Simulation summary

Task: estimate the PBEsol result for the (100) surface of FeNiB2 (space group Pmn21) (7.7 Å film) (remark: doubtful).
Answer: vacuum work function 5.19 eV

Task: estimate the PBE+D3(BJ) result for a neutral Pb-on-Sn antisite in PbSnO2 (space group P4/nmm) (32-atom cell).
Answer: average displacement of first-nearest-neighbor atoms away from the defect site 0.084 angstrom and maximum host-atom displacement 0.084 angstrom